## SrTe (space group P63/mmc)
PBEsol+D3(BJ) results
formation energy: -1.80 eV per atom

## Fe5Co2Rh (space group I4/mmm)
DFT-PBEsol results
formation energy: 0.01 eV per atom

## ZrRhAl5 (space group P4/mmm)
DFT-r2SCAN results
formation energy: -0.69 eV per atom

## hexagonal CaCuAs (calcium copper arsenide) (space group No. 189)
OFR2 results
remark: doubtful: it includes the strain energy of another functional's geometry
formation energy: -0.78 eV per atom